First-principles data

| formula | space group | case | method | remark | result |
|---|---|---|---|---|---|
| ordered In₀.₅Al₀.₅N | R3m, rhombohedral | point defect Sn_In, substituted fraction x = 1/7 | PBEsol+D3(BJ) | doubtful: it includes the strain energy of another functional's geometry | energy of substitution 0.6 eV |
| ordered HfSSe₀.₅Te₀.₅ | P3m1, trigonal | neutral point defect Liᵢ, relative to the pure elements, supercell of 24 atoms | LDA | doubtful: it includes the strain energy of another functional's geometry | ΔEf -1.5 eV |
| ordered Ge₀.₇₅Si₀.₂₅ | P4̄m2, tetragonal | neutral point defect V_Si, 32-atom simulation cell | r2SCAN | - | theoretical largest energy gap near the Fermi level 0.208 eV; theoretical HOMO-LUMO gap 0.000 eV |
| Al₃Nb | - | (100)-cut slab, approximately 8 Å thick, with W on the outermost Al sites | rSCAN | - | work function φ 5.0 eV |
| (112̄0) ordered Na₀.₇₅Li₀.₂₅S surface | P6̄m2, hexagonal | 10.8 Å thick film | PBEsol | - | electron affinity 3.1 eV |
| SnZrS₂Se₂ | Pm, monoclinic | 2D sheet, thickness of 3 layers | r2SCAN+rVV10 | doubtful | work function φ 6.3 eV |
| GaInNAs | P3m1, trigonal | - | PBEsol | - | electronic density of states near the Fermi level (within about 0.4 eV) 0.295 states/eV per atom |
| (100) Co₆Ir surface | C2/m, monoclinic | 4.1 Å thick film | PBE | doubtful: it includes the strain energy of another functional's geometry | surface energy 2.6 J/m² |